Computed values

Cd2MgHg3Zn2S8 (space group C2)
functional: r2SCAN meta-GGA
density ρ: 5.426 g/cm³
average nearest-neighbor distance: 2.414 angstrom
a: 8.142 angstrom
lattice constant b: 11.43 angstrom
c lattice constant: 8.141 angstrom
conventional unit-cell parameter β: 90.03 deg